Calculated properties

Compound & System & Theory & Isotropic ⁹Be hyperfine coupling a [MHz] & Axial ⁹Be hyperfine coupling b (A∥ = a + 2b) [MHz] & Quadrupole coupling eQVzz/h of ⁹Be [MHz] & Field-gradient asymmetry η & Net spin on the atom (in its Voronoi cell) [electrons] & Net s spin on the atom (in its PAW sphere) [electrons] \\
\hline
wurtzite GaN & As-Be pair (As$_\text{N}$–Be$_\text{Ga}$), charge 0, spin 1/2, about Cs symmetry, nucleus: Be with 3 N at 1.73 Å and 1 As at 2.28 Å, part of the defect, 2.28 Å from the atom with the most spin & DFT-HSE06 & 3.13 & -1.57 & 1.62 & 0.00 & 0.077 & -0.002 \\